GGA-PBEsol run on tetragonal SnPbSeTe (space group P4/mmm), -1.5% [001] uniaxial strain finished: mean atomic volume = 29.5 Å³/atom
vdW-DF-C09 run on tetragonal MnCo7 (space group P4/mmm) (remark: doubtful: it includes the strain energy of another functional's geometry) finished: formation energy from the elements = 0.06 eV per atom
GGA-PBEsol run on rhombohedral Mg2GaIn3O8 (space group R-3m) finished: harmonic mean of the directional hole effective masses = 1.321 m₀
GGA-PBEsol run on trigonal WMo3S7Se (space group P3m1) finished: harmonic mean of the directional hole effective masses = 0.935 m₀